- HfO2: the (−111) surface of monoclinic HfO2 with 2 Cl, 2 F and 2 H added, structure 93cb77: r2SCAN energy from the start -0.47 eV
- Si: the Si(001) surface with 1 C and 2 O added, structure 7afa3c: PBEsol energy from the start -1.75 eV
- tetragonal Al₈Cr₄Ca (I4/mmm, tetragonal): r2SCAN density 3.58 g/cm³, energy above competing phases 6 meV/atom, cohesive energy 3.69 eV/atom, states at Fermi level 0.23 per eV per atom
- millerite (NiS), (101̄1) slab, non-spin-polarized: PBE (remark: perhaps lowered by a distortion) surface energy 0.52 J/m²
- Li2EuTe2 (P-3m1): r2SCAN+rVV10 (remark: the magnetic order is undecided) largest atomic moment 6.92 μB, magnetisation 0.59 T, lead of parallel spins over the best other order 0.0 meV per magnetic atom
- trigonal Al₂CaGe₂ (P3̄m1, trigonal): PBE net moment 0.00 μB per atom
- ZrTa4B10 (P-6m2): r2SCAN net moment 0.00 μB per atom
- monoclinic NpLi₃O₅ (C2/m, monoclinic): HSE06 computed least direct gap 2.89 eV
- monoclinic ZrKCsO₃ (C2/m, monoclinic): r2SCAN+rVV10 net moment 0.00 μB per atom
- c-GaN:Mg ([Mg] = 10^15 cm⁻³, growth temperature 950 °C, anion share 1): r2SCAN acceptor level 0.127 eV
- monoclinic ZnK₂H₄ (P2₁/m, monoclinic), non-spin-polarized: r2SCAN+rVV10 density 2.05 g/cm³, cohesive energy 2.14 eV/atom
- Dy2Ir3Ge5 (Ibam): r2SCAN (remark: 4f moments left out) net moment 0.00 μB per atom
- orthorhombic Al₆Ru (Cmcm, orthorhombic): r2SCAN density 4.02 g/cm³, energy above competing phases 0 meV/atom, cohesive energy 4.32 eV/atom, states at Fermi level 0.26 per eV per atom
- tetragonal CaKSb (P4/nmm, tetragonal): r2SCAN+rVV10 energy of formation -0.97 eV per atom
- Rb2SbCl6 (P4/mmm): HSE06 computed least direct gap 1.16 eV, density 2.89 g/cm³, energy above competing phases 3 meV/atom
- cubic NbFeRa₂O₆ (Fm3̄m, cubic): r2SCAN density 8.32 g/cm³, energy above competing phases 18 meV/atom, cohesive energy 5.85 eV/atom